- Na2LiFeH6 (P-3m1): MACE-MPA-0 (machine-learned potential) shear modulus (VRH average) 14.92 GPa, Young's modulus (Voigt–Reuss–Hill average) 38.29 GPa, stiffness matrix element C11 62.87 GPa, stiffness matrix element C12 18.96 GPa, stiffness matrix element C13 3.15 GPa, stiffness matrix element C33 89.31 GPa
- InSc2Ni (P4/mmm): MACE-MPA-0 (machine-learned potential) shear modulus (VRH average) 39.79 GPa, Young's modulus (Voigt–Reuss–Hill average) 102.3 GPa, stiffness matrix element C11 130.0 GPa, stiffness matrix element C12 44.15 GPa, stiffness matrix element C13 65.37 GPa, stiffness matrix element C33 108.5 GPa
- Y3Co2Zn intermetallic (P4/mmm): PET-OMat-S (machine-learned potential) shear modulus (VRH average) 28.06 GPa, Young's modulus (Voigt–Reuss–Hill average) 74.06 GPa, stiffness matrix element C11 118.4 GPa, stiffness matrix element C12 46.51 GPa, stiffness matrix element C13 52.21 GPa, stiffness matrix element C33 84.33 GPa
- α-O, C2/m starting geometry: optB86b-vdW shear modulus (VRH average) 2.39 GPa, Young's modulus (Voigt–Reuss–Hill average) 6.31 GPa, largest single-site spin moment (m_max) 0.812 μ_B, ν_VRH 0.322